1. a-In-Zn-O (cation ratio In:Zn = 1:1), O atom (bonded to 3 In and 1 Zn; 3.31 Å from the defect) at an O vacancy holding one H (charge +1; as H on metal; the missing O was bonded to 4 In; nearest metals In at 2.1 Å, In at 2.2 Å, In at 2.8 Å, Zn at 3.2 Å and In at 3.2 Å): LAK on r²SCAN geometries (remark: such values missed their lab check; a learned potential made the glass; includes a lasting rearrangement of the glass) ¹⁷O C_Q 2.21 MHz
2. amorphous In₂O₃, O atom (bonded to 4 In at 2.15 to 2.41 Å), defect-free, quenched sample 2: r²SCAN (remark: such values missed their lab check; a learned potential made the glass) ¹⁷O C_Q -1.87 MHz, η (EFG) 0.60